When trigonal In$_2$Al$_2$STe$_3$ [P3m1, no. 156] is calculated with HLE17, the effective mass of electrons is 0.25 m0. We ran r2SCAN+rVV10 on rhombohedral GeBi$_2$Te$_4$ [R$\bar{3}$m, no. 166] (uniaxially strained by -3.6% along [11$\bar{2}$0], zero transverse strain) and found that its effective mass of electrons is 0.16 m0. When tetragonal LiIn$_3$As$_2$S$_2$ [P$\bar{4}$m2, no. 115] is calculated with r2SCAN, the effective mass of electrons is 0.09 m0. We ran r2SCAN on tetragonal CuAl$_2$AsSe$_2$ [I$\bar{4}$m2, no. 119] (constrained to the CuAl$_2$PSe$_2$ lattice) and found that its effective mass of electrons is 0.26 m0. We ran HSE06 on orthorhombic tridymite (SiO2) [C2221] (+3.6% shear strain between [001] and [100]) and found that its effective mass of electrons is 0.56 m0. Measurements on SiO2 (amorphous) find an electron mass of 0.5 m_e (film, tunnelling effective mass, thermally grown thin oxide, Fowler-Nordheim tunnelling). When BaHfN2 [P4/nmm] is calculated with LDA (remark: doubtful), the effective mass of electrons is 0.28 m0. When monoclinic Rb$_2$AgTlF$_6$ [C2/m, no. 12] (uniaxial [100] strain of -2%) is calculated with PBEsol, the effective mass of electrons is 0.51 m0. We ran GLLB-SC on ScBiO4 [Cmmm] (at 4 GPa) and found that its effective mass of electrons is 0.34 m0. We ran r2SCAN on tetragonal GeSe$_2$ [I$\bar{4}$2d, no. 122] (at 4 gigapascals) and found that its effective mass of electrons is 0.41 m0. When rhombohedral InSc$_2$Al$_4$N$_7$ [R3m, no. 160] (constrained to the InGa$_2$Al$_4$N$_7$ lattice) is calculated with PBEsol (remark: doubtful), the effective mass of electrons is 0.45 m0. When wurtzite-kesterite Ag$_2$ZnSiS$_4$ (uniaxial [001] strain of +1.5%) is calculated with r2SCAN, the effective mass of electrons is 0.22 m0. When triclinic C$_5$H$_4$N$_2$O$_3$Se$_2$ [P$\bar{1}$, no. 2] (constrained to the C$_5$H$_4$N$_2$O$_3$S$_2$ lattice) is calculated with rVV10, the effective mass of electrons is 2.35 m0. When rhombohedral Li$_5$HF$_4$ [R$\bar{3}$m, no. 166] is calculated with SG4, the effective mass of electrons is 0.73 m0. We ran r2SCAN+D3(BJ) on monoclinic Rb$_2$SrCaAsP [Pm, no. 6] (uniaxial [100] strain of +1.5%) and found that its effective mass of electrons is 0.27 m0. We ran BLYP on Ba4PbO5 [I4/m] (remark: doubtful) and found that its effective mass of electrons is 0.62 m0. We ran SCAN+rVV10 on SnPt2S3Se3 [P3m1] and found that its effective mass of electrons is 0.50 m0. We ran HSE06+D3 on orthorhombic PbH$_3$Br [Cmc2$_1$, no. 36] and found that its effective mass of electrons is 0.38 m0. When orthorhombic SrPtH$_4$ [Immm, no. 71] is calculated with HSE06, the effective mass of electrons is 0.30 m0. When tetragonal Zn$_3$Se$_2$Te [I$\bar{4}$m2, no. 119] (uniaxial [100] strain of +1%) is calculated with r2SCAN, the effective mass of electrons is 0.12 m0. When orthorhombic BaCu$_2$TiS$_4$ [I222, no. 23] (at 1.5 gigapascals) is calculated with N12, the effective mass of electrons is 0.78 m0. We ran AK13 on cubic Ca$_2$ScBiO$_6$ [Fm$\bar{3}$m, no. 225] and found that its effective mass of electrons is 0.51 m0. When C7H5As [Pc] is calculated with r2SCAN+D3(BJ), the effective mass of electrons is 1.97 m0. We ran HSE06+D3 on monoclinic C$_4$O$_2$S$_4$ [P2$_1$/c, no. 14] (at 1.5 gigapascals) and found that its effective mass of electrons is 2.06 m0. When Mg3GeS2Se2 [Cmmm] is calculated with r2SCAN, the effective mass of electrons is 0.28 m0. We ran HSE06 on CdSiO3 [P21/c] (-2% uniaxial strain along [010]) and found that its effective mass of electrons is 0.39 m0. When trigonal SrB$_2$O$_3$F$_2$ [P31m, no. 157] is calculated with WC, the effective mass of electrons is 0.51 m0. We ran PBEsol on monoclinic TiZrO$_4$ [C2/m, no. 12] (uniaxial [001] strain of -1.5%) (remark: doubtful) and found that its effective mass of electrons is 3.65 m0. When KGaBr6 [P1] (-3% uniaxial strain along [001], other dimensions held) is calculated with PBEsol (remark: doubtful), the effective mass of electrons is 1.92 m0. We ran HISS on C6H8N2O2Se [P21/c] (remark: doubtful: the k-points may have missed a band edge, or a crossing of bands) and found that its effective mass of electrons is 2.07 m0. We ran LDA on rhombohedral CaZnAsI [R$\bar{3}$m, no. 166] and found that its effective mass of electrons is 0.14 m0. When orthorhombic Cd$_2$ZnSSe$_2$ [Cmc2$_1$, no. 36] is calculated with mBJ, the effective mass of electrons is 0.20 m0. When C18H10Cl2O2Te2 [P-1] is calculated with rVV10, the effective mass of electrons is 2.64 m0.